DFT results

Within r²SCAN+rVV10, Tl2UGeSe4 [P2/m, No. 10] is found to have a sizes of spin moments (with spin-orbit coupling, U) of 1.87 μB.

C10H16O4 [P-1] was studied in HSE06, where its computed least direct gap equals 7.27 eV and its computed band gap with spin-orbit coupling equals 7.09 eV.

CaSi2 [P63mc] was studied in r2SCAN, where its mean Bader charge (Ca) equals 1.36 e and its mean Bader charge (Si) equals -0.68 e.

Within r²SCAN+rVV10, Rb3LaCe2S6 [C2/m, No. 12] is found to have a mean Bader charge (Rb) of 0.80 e, a mean Bader charge (La) of 1.92 e, a mean Bader charge (Ce) of 1.89 e and a mean Bader charge (S) of -1.35 e.

Within r2SCAN, AgGa [Pnma, No. 62] is found to have a resistivity times mean free path along worst axis of 23.8 ×10⁻¹⁶ Ω m².

Within r2SCAN, CaY2Cu4Ga2 [C2/m, No. 12] is found to have an interband ε2 (0.5 eV) of 71, an interband ε2 (0.75 eV) of 51, an interband ε2 (1 eV) of 44, an interband ε2 (1.25 eV) of 34, an interband ε2 (1.5 eV) of 26 and an interband ε2 (2 eV) of 14.

CaMg8Cu4 [I4/mmm] was studied in r2SCAN, where its formation energy equals -0.06 eV per atom.

Sr2SiSe4 [Ama2, No. 40] was studied in HSE06, where its computed least direct gap equals 3.43 eV and its computed band gap with spin-orbit coupling equals 3.40 eV.

Ti2TaNb [F-43m, No. 216] was studied in r2SCAN, where its colour CIELAB (L*) equals 74, its colour CIELAB (a*) equals 2, its colour CIELAB (b*) equals 0.00 and its colour CIELAB (C*) equals 2.

Within r2SCAN, Sr2Ag3In4Ge [P-4m2] is found to have an absorption of a small sphere in water (400 to 700 nm) of 21 μm²/μm³ and an absorption of a small sphere in water (700 to 1350 nm) of 5.7 μm²/μm³.

Within r2SCAN, Ag3Au12Sb [P4/mmm] is found to have a reflectance (450 nm) of 53 %, a reflectance (550 nm) of 63 %, a reflectance (633 nm) of 79 % and a reflectance (650 nm) of 81 %.

Within r2SCAN, Ta2C [Pbcn, No. 60] is found to have a shear modulus of 146 GPa, a Young's modulus of 373 GPa, a Poisson ratio of 0.28, a density of 15 g/cm³, a hydrostatic bulk modulus of 282 GPa and a universal anisotropy index of 0.07. In experiments on Ta2C (P-3m1), the density is 15 g/cm³.